Calculated properties

1. InMe3 adsorbed on Si(100)-(2×1), with one Cl on each dimer atom, coverage 0.85 per nm², reacted: split into InC2H6Cl (with Cl from the surface, unbound) and CH3 (on Si), 1 In-C bond opened: rev-vdW-DF2//r²SCAN+rVV10 (remark: not checked against measurements; other products may be lower) reactive adsorption energy from the gas (negative if exothermic) -1.30 eV
2. bare Cu(111), reaction [C4H9S]* + Hf(MeCp)2Me(OMe) → Me* + [C4H9S]Hf(MeCp)2(OMe) (Hf(MeCp)2Me(OMe) = methoxo(methyl)bis(methylcyclopentadienyl)hafnium) at a full inhibitor layer of butanethiol (bound by BuSH → C4H9S* + ½ H2; 6.1 per nm²), less one molecule per cell,, 1.48 nm² cell: rev-vdW-DF2//r²SCAN+rVV10 (remark: not checked against measurements; from a constrained structure, not a true saddle) transition-state energy (relative to the separated reactants) 3.89 eV, activation barrier (from the adsorbed state) 4.48 eV
3. gaseous CoF(CO)2⁻, anion of: dicarbonylfluorocobalt: ωB97M-V//ωB97X-D3(BJ) (remark: spin-contaminated) ground-state spin multiplicity 2
4. parallel-stacked bilayer InSe in the AbbA BccB configuration, at -4% biaxial strain, sites lettered from the bottom, anions in capitals: DFT-LDA (remark: not checked against measurements) valence band maximum relative to the vacuum above -6.026 eV, conduction band minimum relative to the vacuum above -4.313 eV
5. InGaZnO4 with an amorphous structure, O atom (bonded to 2 Ga and 2 Zn; 3.91 Å from the defect) at an O vacancy holding one H (charge +1; as H on metal; the missing O was bonded to 2 Ga and 1 Zn; nearest metals Ga at 1.8 Å, Zn at 2.0 Å, Ga at 2.8 Å, Zn at 3.2 Å and In at 3.3 Å): HSE06 on r²SCAN geometries (remark: such values missed their lab check; a learned potential made the glass; the sign means little, as η is near 1) quadrupole coupling C_Q of ¹⁷O -1.48 MHz
6. RhH(PF3)4 adsorbed on Si-terminated MnP-type RhSi(011) (axes b < a < c) precovered with 5.1 I per nm², 1.58 nm² cell: rev-vdW-DF2 (remark: this method missed its lab check on clean surfaces; the search may have missed a lower arrangement of the layer) adsorption energy (negative if bound) -0.43 eV, change in adsorption energy from the clean surface (positive if weaker) 0.20 eV
7. electron-impact polar dissociation of B(OH) gas to OH⁻ + B⁺: PBE0-D3(BJ)//ωB97X-D3(BJ) (remark: not checked against measurements) thermochemical threshold energy at 0 K 13.73 eV
8. methylated amorphous SiO2 with 2.8 Si-CH3/nm² and 1.4 OH/nm² (model of SiOCH), reaction O-H* + Si(nPr)Cl3 → O-Si(nPr)Cl2* + HCl (Si(nPr)Cl3 = trichloro(propyl)silane), 1.45 nm² cell, gas at 10 Pa: transition-state theory on optB88-vdW//r²SCAN+rVV10 (remark: not checked against measurements; one patch of a glass that a learned potential made; the slab may have a lower form) Arrhenius activation energy of desorption of the gaseous product (250 °C) 0.29 eV, log10 of the rate constant of desorption of the gaseous product in s⁻¹ (250 °C) 11.9
9. gas-phase electron-impact dissociative ionization e + NiCl(NH2) → Ni(NH2)⁺ + Cl + 2e: PBE0-D3(BJ)//ωB97X-D3(BJ) (remark: not checked against measurements) thermochemical threshold energy at 0 K 11.78 eV
10. wurtzite Al0.75Sc0.25N with Zn on 2.08% of the cation sites and Si on 2.08% of the cation sites, stress-free, one quasi-random Al34Sc12SiZnN48 cell: r2SCAN meta-GGA (remark: the same calculation in r2SCAN+rVV10 missed its lab check) optical permittivity perpendicular to c 4.81, optical permittivity along c 5.02
11. InGaZnO4 (R3m) containing 3.1×10²¹ cm⁻³ of W_Ga defects (25% of Ga sites), crystal with Ga and Zn in separate layers, periodic array of neutral dopants, at the undoped r2SCAN lattice, site symmetry m, no spin-orbit coupling: TASK on r²SCAN geometries (remark: not checked against measurements; another form is close in energy, and other methods may prefer it; dopant states pin the Fermi level, so the carrier count is an estimate) magnetic moment per dopant 2.88 μB, magnetic moment on W 2.09 μB, magnetic moment on W's neighbors 0.07 μB
12. amorphous phase of In-Ga-Zn-O with 3:1:2 cation stoichiometry, O atom (bonded to 2 In and 1 Ga at 1.82 to 2.18 Å), defect-free, quenched sample 5: LAK on r²SCAN geometries (remark: such values missed their lab check; a learned potential made the glass) quadrupole coupling C_Q of ¹⁷O 4.78 MHz
13. HF-assisted reaction of H2O with Si(OSiH3)3-F (a fluorinated SiO2 model cluster) that breaks the Si-F bond in aqueous solution, 3 further explicit waters, etchant at 1 mol/L, associative path: ωB97M-V/C-PCM//B3LYP-D4 (remark: this method missed its lab check) Gibbs energy of the reactant complex relative to the separated reactants (25 °C) 37.5 kJ/mol, Gibbs energy of the intermediate relative to the separated reactants (adduct, 25 °C) 81.2 kJ/mol, Gibbs energy of the second transition state relative to the separated reactants (Si-F breaks, 25 °C) 94.4 kJ/mol, Gibbs energy of the product complex relative to the separated reactants (25 °C) 50.8 kJ/mol
14. gas-phase dissociative electron attachment e⁻ + TiEtCl2 → TiEtCl⁻ (rearranged) + Cl: r²SCAN-D4//ωB97X-D3(BJ) (remark: not checked against measurements; a ground state's spin is unsure) thermochemical threshold energy at 0 K 4.22 eV
15. the gas-phase reaction In(OEt)3 → InH(OEt)2 + MeCHO: transition-state theory on ωB97M(2)//PBE0-D3(BJ) (remark: not checked against measurements) log10 of the high-pressure rate constant in s⁻¹ (200 °C) -1.4, log10 of the high-pressure rate constant in s⁻¹ (300 °C) 1.2, log10 of the high-pressure rate constant in s⁻¹ (400 °C) 3.0
16. gaseous GeF2(NH2)2⁺, doublet, cation of: diaminodifluorogermane: ωB97X-D3(BJ) Hirshfeld charge on the Ge atom 0.77 e, Hirshfeld charge on each F atom -0.17 e, least positive Hirshfeld charge on one amido ligand 0.08 e, most positive Hirshfeld charge on one amido ligand 0.48 e, Hirshfeld spin population on the Ge atom 0.03, Hirshfeld spin population on each F atom 0.00
17. Ti(CH3)2Cp adsorbed on Si-terminated C49-TiSi2(021) (axes a < c < b): optB88-vdW//rev-vdW-DF2 (remark: the same calculation in rev-vdW-DF2 missed its lab check) formation energy (against Ti(s), CH4(g) and H2(g)) 4.81 eV
18. rutile-phase TiO2 containing 2 La in place of Ti and 2 F in place of O per 8 formula units, lowest arrangement found, stress-free, space group P1: DD-PBE0 on r²SCAN+rVV10 geometries (remark: not checked against measurements; the rutile cell is partly reconstructed) calculated band gap 4.56 eV
19. F⁻-induced Ge-Ge bond breaking in GeH2F-GeH3 (a germanium cluster model) in water, 3 further explicit waters, etchant at 1 mol/L, an alternative to the lowest path found, associative path: LC-ωPBE-D3(BJ)/SMD//B3LYP-D4 (remark: this method missed its lab check; rough, as a constrained structure stands in for a saddle; ωB97M-V's barriers for Ge and SiGe are far above those from measured etch rates) Gibbs energy barrier at 25 °C (largest rise from the reactants or any minimum reached first) 152.3 kJ/mol
20. surface-bound CHC on the mixed Al/Sc-terminated (111) plane of Al3Sc, 1.16 nm² cell: r²SCAN+rVV10//rev-vdW-DF2 (remark: not checked against measurements; the surface itself rearranges) mean formation energy per adsorbate (6.9 per nm², against CH4(g) and H2(g)) 3.34 eV
21. initially pristine wurtzite-phase ZnO (10-10) after 1 O → 2 Cl exchange at 6.0 O per nm², removal of one surface atom as ZnCl2(g), 1.34 nm² cell: HSE06//r²SCAN+rVV10 (remark: not checked against measurements; an upper bound) removal energy (at the easiest site found, with any ligands taken from the surface) 1.92 eV
22. a-InZnO (In:Zn = 1:5), O atom (bonded to 1 In and 3 Zn; 2.73 Å from the defect) at interstitial H (charge -1; as H on metal; nearest metals Zn at 1.6 Å, Zn at 1.7 Å, Zn at 2.7 Å, Zn at 2.7 Å and Zn at 2.8 Å): r2SCAN meta-GGA (remark: not checked against measurements; a learned potential made the glass; usually not the lowest form at this charge; without the cell's charged background, about 0.2 eV higher per unit of positive charge; with the core hole its sign may differ) initial-state O 1s binding-energy shift (relative to its element's mean in the defect-free film) -0.14 eV, initial-state O 1s binding-energy shift (relative to the same atom without the defect) -0.25 eV
23. the gas-phase reaction ZnCl → Zn + Cl: a collision-limit estimate on CCSD(T)//PBE0-D3(BJ) (remark: not checked against measurements) log10 of an upper bound on the high-pressure rate constant in s⁻¹ (200 °C) -8.0, log10 of an upper bound on the high-pressure rate constant in s⁻¹ (300 °C) -4.2, log10 of an upper bound on the high-pressure rate constant in s⁻¹ (400 °C) -1.5
24. cobalt metal in P6_3/mmc, under a constant hydrostatic pressure of 8 GPa, in tension along [2-1-10], other stresses relaxed, stress and strain counted from the hydrostatic state: DFT (PBEsol) lowest phonon frequency (over a small supercell's wavevectors without the translations, negative if imaginary, at 7.5% tensile strain) 3.48 THz
25. substrate-free Hf0.5Zr0.5O2 film 6 cation layers thick, cut parallel to the (001) plane of the tetragonal P42/nmc crystal, indexed on a 3.6 × 3.6 × 5.2 Å cell, Hf and Zr in alternate planes, with 2 NH3 taken up on each face per 26 Å² cell: HSE06 on r²SCAN+rVV10 geometries (remark: this method missed its lab check; it may have no barrier to the lower form; sensitive to the arrangement of H; only metastable; the k-mesh can miss a band edge) ionisation energy (from the bulk band edge, mean of both faces) 5.33 eV
26. p(2×2)-O/Ir(111) (0.25 ML, fcc hollow), Ta atom (in C10H28N5Ta; bonded to 5 N, and to O of the surface) of reacted Ta(NMe2)5 (split into C10H28N5Ta (on Ir and O) and 2 × H (on Ir)), coverage 0.98 per nm²: PBEsol ΔSCF on r²SCAN+rVV10 geometries (remark: not checked against measurements; other products may be lower; less sure for a transition metal in a compound) core-level Ta 4f7/2 binding-energy shift (relative to Ta bonded to 5 N in gaseous Ta(NMe2)5, after adding the adsorbate-free surface's work function) 0.73 eV
27. gaseous Cu(acac)(C2H4), acac: acetylacetonato: PBE0-D3(BJ) dipole moment 0.21 D, HOMO energy -6.43 eV, calculated HOMO-LUMO gap 5.51 eV, zero-point energy 437.9 kJ/mol, standard entropy at 298 K 447 J/(mol K), harmonic wavenumber of the strongest infrared band 1653 cm-1
28. SiF(CH3)3 adsorbed on W(110): r²SCAN+rVV10//rev-vdW-DF2 (remark: the same calculation in rev-vdW-DF2 missed its lab check) adsorption energy (negative if bound) -0.70 eV, formation energy (against CH4(g), SiH4(g), HF(g) and H2(g)) -1.44 eV
29. isolated neutral Tc–Hg atom pair, lowest electronic state found, spin-unrestricted: scalar-relativistic r²SCAN (remark: spin-contaminated, so the true ground state's may differ) net number of unpaired spins (0.45 Å apart) 3
30. wurtzite AlN with Lu on 33.3% of the cation sites, (0001) film at +1% biaxial strain, one quasi-random Al32Lu16N48 cell, single domain: r2SCAN meta-GGA (remark: the same calculation in r2SCAN+rVV10 missed its lab check) piezoelectric constant d33,f of a clamped film (along its normal) 11.12 pm/V
31. gas-phase reaction MoOF4 + SiH(OSiH3)3 → Mo(Si(OSiH3)3)(OH)F4, second reactant: a molecular model of a hydride; surface modeled: silica: ωB97X-D3(BJ) Hirshfeld charge on the Mo in the first reactant 1.13 e, H-Si distance (reacting bond in the second reactant) 1.47 Å, H-Si Mayer bond order (reacting bond in the second reactant) 0.97
32. shorted FeCAP made of (001)-oriented Pca21 Hf0.5Zr0.5O2 and W(110) electrodes, 8 cation planes thick, ordered alloy, bcc W strained to fit the film, abrupt single-domain model, polarization counted from cubic fluorite, with 1/2 O removed and 1/2 F added for each outermost cation at its top interface: TASK on r²SCAN+rVV10 geometries (remark: not checked against measurements; such voltages were far off in lab checks, mostly with the wrong sign) built-in voltage (top electron barrier minus bottom, at zero displacement field) -0.18 V